First-principles data

## LiCuAl₂Te₄ (lithium copper aluminum telluride) [I-4, tetragonal]
optB88-vdW results
remark: without LO-TO splitting
highest phonon wavenumber at q = 0 (without LO–TO splitting): 356 cm-1

## LiVF₆ (lithium vanadium fluoride) [C2/m, monoclinic], +1.2% uniaxial strain parallel to [001]
PBEsol results
E_strained − E_unstrained: 0.168 meV atom⁻¹
longitudinal stress in uniaxial tension (+) or compression (−): 0.351 GPa

## SrPdAuGe2 [F222]
r2SCAN results
near-Fermi-level density of states (DOS, window half-width ≈ 0.4 eV): 0.425 states/eV per atom
highest zone-center phonon frequency of the computed cell: 203.9 cm-1

## Ba₄Tl₃InP₄ (barium thallium indium phosphide) [Cm, monoclinic]
PET-OMat-S (machine-learned potential) results
formation energy per atom: -0.7 eV per atom